First-principles data

1. BaVO2(PO4) (P2_1/c): HSE06 hybrid DFT clamped-ion dielectric permittivity ε(∞) 3.26, optical index n 1.81, birefringence δ 0.090, reflectivity below the band gap 0.082, electronic contribution to the polarizability 12.7 Å³ per formula unit
2. Bi3AsS6 (P2_1/m): r²SCAN and r²SCAN+rVV10 (remark: has imaginary modes) clamped-ion dielectric permittivity ε(∞) 11.2, optical index n 3.35, birefringence δ 0.791, reflectivity below the band gap 0.292, electronic contribution to the polarizability 47.5 Å³ per formula unit, frequency of the highest polar LO mode 366 cm⁻¹
3. Tl2Se3 (C2/c): HSE06 hybrid DFT clamped-ion dielectric permittivity ε(∞) 12.8, optical index n 3.58, birefringence δ 0.807, reflectivity below the band gap 0.317, electronic contribution to the polarizability 26.2 Å³ per formula unit
4. Zn2TiO4 (P4322): r2SCAN meta-GGA clamped-ion dielectric permittivity ε(∞) 4.86, ionic contribution to the dielectric constant 17.6, optical index n 2.21, birefringence δ 0.009, reflectivity below the band gap 0.141, electronic contribution to the polarizability 10.1 Å³ per formula unit; vs experiment: Zn2TiO4 (Fd-3m): refractive index 2.17 (at 589 nm)